First-principles data

Calculations on the band of the Si-H stretch of SiH bonded to three Si (4 modes per cell) at the reacting site before the step Si-H* + Hf(OMe)4 → Si-Hf(OMe)3* + MeOH on H/Si(100)-(2×1) at 1 ML coverage (one H on each dimerized Si) (1.2 nm² cell) with r2SCAN+rVV10 (remark: not checked against measurements) yield an IIR per cell (E ⊥ surface) of 71 km/mol.
Calculations on the band of the Si-O stretch of OH bonded to Si (mixed with the motion of the slab's own bonds; bend of OH bonded to Si; 5 modes per cell) at the reacting site before the step O-Ru(C5H5)(CO)2* + H2O → O-Ru(OH)(CO)2* + CpH (earlier: RuCpEt(CO)2 binds at O-H and loses Et as C2H6) on alpha-cristobalite SiO2 (101) surface carrying 4.9 × 10¹⁴ single silanols/cm² (1.6 nm² cell) with rev-vdW-DF2 (remark: not checked against measurements) yield an IIR per cell (E ⊥ surface) of 160 km/mol.
With r2SCAN+rVV10, we obtain for the band of the antisymmetric Si-N stretch of NH bonded to two Si (mixed with the Si-N stretch of NH2 bonded to Si; 3 modes per cell) on amorphous Si2N2O with 1.7 NH2, 3.4 OH and 3.4 NH per nm² (1.2 nm² cell) (remark: not checked against measurements; one small patch, and a learned potential made the glass) an IIR per cell (E ⊥ surface) of 66 km/mol.
With GGA-PBEsol, we obtain for the band of the rock of CH3 bonded to C (the 2nd highest in wavenumber of 3 such; 2 modes per cell) at the reacting site before the step O-SiH2(NHtBu)* + H2O → O-SiH2(OH)* + tBuNH2 (earlier: SiH2(NHtBu)2 binds at O-H and loses NHtBu as tBuNH2) on amorphous InGaZnO4 slab bearing 6.9 OH per square nanometer of surface (1.2 nm² cell) (remark: not checked against measurements; one small patch, and a learned potential made the glass; rough, from few k-points) an infrared intensity per cell, sum of the two in-plane polarizations of 23 km/mol.
Calculations on the band of the skeletal bend at Al bonded to three F and three O (mixed with the motion of the slab's own bonds; Al-F stretch of F bonded to three Al; 2 modes per cell) on fluorinated α-Al2O3(1-102), with 8.2 terminal F and 8.2 bridging F per nm² (1.2 nm² cell) with GGA-PBEsol (remark: not checked against measurements; less sure, as it couples to atoms that were held) yield an IIR per cell (E ⊥ surface) of 0.0 km/mol.
Calculations on the band of the antisymmetric Si-N stretch of N bonded to Hf and two Si (one mode per cell) at the reacting site after the step N-HfCl(NH2)2* + NH3 → N-Hf(NH2)3* + HCl (earlier: HfCl4 binds at N-H and loses Cl as HCl, then NH3 replaces the grafted group's Cl with NH2, releasing HCl (twice)) on β-Si3N4(0001) with 6.0 NH2 and 6.0 NH per nm² (1.5 nm² cell) with r2SCAN+rVV10 (remark: not checked against measurements; the product may have lower forms) yield an IIR per cell (E ⊥ surface) of 56 km/mol.
With r2SCAN+rVV10, we obtain for the band of the torsion of CH3 bonded to N (4 modes per cell) at the reacting site after the step Hf(NEtMe)4 → Hf(NEtMe)3* + NEtMe* on adsorbate-free Ge(100) with tilted dimers in a p(2×2) arrangement (1.3 nm² cell) (remark: not checked against measurements; the product may have lower forms) an IIR per cell (E ⊥ surface) of 1.8 km/mol.
With rev-vdW-DF2, we obtain for the band of the symmetric C-H stretch of CH3 bonded to N (mixed with the antisymmetric C-H stretch of CH3 bonded to N; 8 modes per cell) at the reacting site after the step Hf(NMe2)4 → Hf(NMe2)3* + NMe2* on pristine Al(111) (1.1 nm² cell) (remark: not checked against measurements; the product may have lower forms) an IIR per cell (E ⊥ surface) of 140 km/mol.
Calculations on the band of the C-H stretch of CH3 bonded to N (2 modes per cell) at the reacting site after the step SiMe3(NMe2) → SiMe3* + NMe2* on bare Cu(100) (1.0 nm² cell) with GGA-PBEsol (remark: not checked against measurements; the product may have lower forms) yield an IIR per cell (E ⊥ surface) of 42 km/mol.
With GGA-PBEsol, we obtain for the band of the C-H stretch of CH3 bonded to N (the higher in wavenumber of 2 such; 2 modes per cell) at the reacting site before the step SiMe3* → SiMe2* + Me* (earlier: SiMe3(NMe2) dissociates at its bond to NMe2) on pristine Ir(111) (1.0 nm² cell) (remark: not checked against measurements) an IIR per cell (E ⊥ surface) of 14 km/mol.
With r2SCAN+rVV10, we obtain for the band of the umbrella of CH3 bonded to In (2 modes per cell) at the reacting site after the step InMe3 → InMe2* + Me* on ruthenium(0001) carrying a quarter monolayer of oxygen in hcp hollows, (2×2) (1.0 nm² cell) (remark: not checked against measurements; the product may have lower forms) an IIR per cell (E ⊥ surface) of 0.1 km/mol.
With GGA-PBEsol, we obtain for the band of the up-and-down vibration of H bonded to three Mo (mixed with the in-plane vibration of H bonded to three Mo; one mode per cell) at the reacting site after the step Me* → CH2* + H* (earlier: Me is adsorbed alone) on pristine Mo(110) (1.1 nm² cell) (remark: not checked against measurements; the product may have lower forms) an IIR per cell (E ⊥ surface) of 0.8 km/mol.
Calculations on the band of the antisymmetric Zr-O stretch of O bonded to Hf and three Zr (mixed with the Zr-O stretch of O bonded to Hf and two Zr; one mode per cell) at the reacting site after the step HfCl3* → HfCl2* + Cl* (earlier: HfCl4 dissociates at its bond to Cl) on bare (-111) surface of monoclinic ZrO2 (1.3 nm² cell) with GGA-PBEsol (remark: not checked against measurements; the product may have lower forms; less sure, as it couples to atoms that were held) yield an IIR per cell (E ⊥ surface) of 0.0 km/mol.
With rev-vdW-DF2, we obtain for the band of the bend of OH bonded to two Hf (the 2nd highest in wavenumber of 7 such; one mode per cell) at the reacting site before the step O-H* + O-Hf(OH)3* → (O)2Hf(OH)2* + H2O (earlier: HfCl4 binds at O-H and loses Cl as HCl, then H2O replaces the grafted group's Cl with OH, releasing HCl (three times)) on hydroxyl-terminated monoclinic HfO2(-111) with 2.3 terminal and 2.3 bridged OH per nm² (1.3 nm² cell) (remark: not checked against measurements) an IIR per cell (E ⊥ surface) of 19 km/mol.
Calculations on the band of the Hf-O stretch of O bonded to Ga and Hf (mixed with the Ga-O stretch of O bonded to Ga and Hf; one mode per cell) at the reacting site after the step HfCl4 → HfCl3* + Cl* on bare β-Ga2O3(010) (1.4 nm² cell) with r2SCAN+rVV10 (remark: not checked against measurements; other bonds also changed, which the equation doesn't show; the product may have lower forms) yield an IIR per cell (E ⊥ surface) of 77 km/mol.
With GGA-PBEsol, we obtain for the band of the C-H stretch of CH3 bonded to N (one mode per cell) at the reacting site after the step Hf(NMe2)4 → Hf(NMe2)3* + NMe2* on bare GaN(10-10) (1.0 nm² cell) (remark: not checked against measurements; the product may have lower forms; rough, from few k-points) an infrared intensity per cell, sum of the two in-plane polarizations of 21 km/mol.